Computed values

[PBEsol ΔSCF on r2SCAN+rVV10 geometries] clean Si(100)-p(2×2) with buckled dimers, surface Si atom (bonded to H and 3 Si; 0.3 Å below the adsorbate-free surface's top heavy atom) beside reacted trisilylamine (split into H8NSi3 (on Si) and H (on Si)), surface coverage 0.85 nm⁻² (remark: its lab check passed, but had no case like this; other products may be lower): Si 2p3/2 BE (vs. E_vac of the adsorbate-free surface, one-point calibration to experiment) = 104.42 eV, Si 2p3/2 core-level shift with respect to the substrate line = 0.08 eV
[HSE06 ΔSCF on r2SCAN+rVV10 geometries] dried a-SiO₂ with strained, exposed Si atoms and 1.4 free OH groups per nm², surface Si atom (bonded to 4 O, and to N of the adsorbate; 1.5 Å below the adsorbate-free surface's top heavy atom) beside intact adsorbed aniline, surface coverage 0.69 nm⁻² (remark: its lab check passed, but had no case like this; one small patch, and a learned potential made the glass; the surface is metastable, as it has a lower form): Si 2p3/2 BE (vs. E_vac of the adsorbate-free surface, one-point calibration to experiment) = 109.32 eV, Si 2p3/2 core-level shift with respect to the substrate line = 0.47 eV
[RPBE ΔSCF on r2SCAN+rVV10 geometries] bare NiSi(010), in the setting Pnma, whose b is the shortest axis, surface Si atom (bonded to 4 Ni and Si, and to N of the adsorbate; 0.2 Å above the adsorbate-free surface's top heavy atom) beside intact adsorbed NH2, coverage 0.89 per nm² (remark: its lab check passed, but had no case like this; the thin slab distorts; the surface is metastable, as it has a lower form): Si 2p3/2 BE (vs. EF, one-point calibration to experiment) = 99.69 eV, Si 2p3/2 core-level shift with respect to the substrate line = 0.01 eV
[RPBE ΔSCF on r2SCAN+rVV10 geometries] adsorbate-free CoSi₂(111) cut to expose an intact Si-Co-Si sandwich layer, surface Si atom (bonded to 3 Co, and to N of the adsorbate; 0.1 Å above the adsorbate-free surface's top heavy atom) beside intact adsorbed SiH3(NEt2), surface coverage 0.91 nm⁻² (remark: its lab check passed, but had no case like this; at best metastable, as a reacted form is lower): Si 2p3/2 BE (vs. EF, one-point calibration to experiment) = 99.43 eV, Si 2p3/2 core-level shift with respect to the substrate line = -0.06 eV
[PBEsol ΔSCF on r2SCAN+rVV10 geometries] amorphous Si₃N₄ with NH₂ and NH surface densities of 4.3 and 4.3 nm⁻², respectively, surface Si atom (bonded to 3 N, and to N of the adsorbate; 1.3 Å below the adsorbate-free surface's top heavy atom) beside intact adsorbed ZrCp(NMe2)3, surface coverage 0.86 nm⁻² (remark: its lab check passed, but had no case like this; one small patch, and a learned potential made the glass; the surface is metastable, as it has a lower form; partly dissociated, with a bond stretched by over 18%; a bond of the surface opens): Si 2p3/2 BE (vs. E_vac of the adsorbate-free surface, one-point calibration to experiment) = 105.85 eV, Si 2p3/2 core-level shift with respect to the substrate line = 0.74 eV
[HSE06 ΔSCF on r2SCAN+rVV10 geometries] surface-hydroxylated m-HfO₂(-111) (2.3 OH_t and 2.3 OH_br per nm²), Si atom (bonded to N and 3 C; one of 2 alike) of intact adsorbed SiMe3(NHSiMe3), surface coverage 0.76 nm⁻² (remark: its lab check passed, but had no case like this): Si 2p3/2 BE (vs. E_vac of the adsorbate-free surface, one-point calibration to experiment) = 105.88 eV
[PBEsol ΔSCF on r2SCAN+rVV10 geometries] clean (0001) surface of ruthenium, Si atom (bonded to 3 C and Cl) of intact adsorbed SiMe3Cl, surface coverage 0.99 nm⁻² (remark: its lab check passed, but had no case like this; at best metastable, as a reacted form is lower): Si 2p3/2 BE (vs. EF, one-point calibration to experiment) = 101.11 eV
[r2SCAN ΔSCF on r2SCAN+rVV10 geometries] clean C54 TiSi₂(001) surface, Si atom (bonded to 4 Cl) of intact adsorbed SiCl4, surface coverage 0.64 nm⁻² (remark: its lab check passed, but had no case like this; the thin slab distorts; the surface is metastable, as it has a lower form; at best metastable, as a reacted form is lower): Si 2p3/2 BE (vs. EF, one-point calibration to experiment) = 103.51 eV, Si 2p3/2 core-level shift with respect to the substrate line = 4.53 eV, initial-state contribution to the Si 2p3/2 core-level shift relative to the substrate peak = 4.79 eV, ΔBE_final(Si 2p3/2) vs. substrate peak = -0.26 eV
[r2SCAN ΔSCF on r2SCAN+rVV10 geometries] a-InGaZnO₄ functionalized with OH at 6.9 groups/nm², Si atom (bonded to 3 Cl and Si) of intact adsorbed Si2Cl6, surface coverage 0.86 nm⁻² (remark: its lab check passed, but had no case like this; one small patch, and a learned potential made the glass; the surface is metastable, as it has a lower form; at best metastable, as a reacted form is lower; a bond of the surface opens): Si 2p3/2 BE (vs. E_vac of the adsorbate-free surface, one-point calibration to experiment) = 107.16 eV
[HSE06 ΔSCF on r2SCAN+rVV10 geometries] a-Al₂O₃ (7.2 F/nm²), Si atom (bonded to 4 F, and to O of the surface) of intact adsorbed SiF4, surface coverage 0.90 nm⁻² (remark: its lab check passed, but had no case like this; one small patch, and a learned potential made the glass; the surface is metastable, as it has a lower form; at best metastable, as a reacted form is lower; a bond of the surface opens): Si 2p3/2 BE (vs. E_vac of the adsorbate-free surface, one-point calibration to experiment) = 111.24 eV
[HSE06 ΔSCF on r2SCAN+rVV10 geometries] Si₀.₅Ge₀.₅(100)(2×1) surface with one hydrogen atom bonded to each end of every dimer, surface Si atom (bonded to H, Si and Ge, and to C of the adsorbate; level with the adsorbate-free surface's top heavy atom) beside reacted GaMe3 (split into C2H6Ga (on Ge) and CH3 (on Si)), surface coverage 0.82 nm⁻² (remark: its lab check passed, but had no case like this; one random arrangement of the alloy; other products may be lower): Si 2p3/2 BE (vs. E_vac of the adsorbate-free surface, one-point calibration to experiment) = 104.45 eV, Si 2p3/2 core-level shift with respect to the substrate line = 0.45 eV